1. wurtzite AlN [P63mc], Sc on Al's site next to interstitial N, charge +2, spin 1/2, about Cs symmetry, nucleus: Al with 4 N at 1.85 to 1.95 Å, 4.49 Å from the atom with the most spin, mean of 2 alike: r²SCAN on HSE06 geometries ²⁷Al quadrupolar coupling constant -6.71 MHz, spin density integrated over the atom's Voronoi cell 0.002 electrons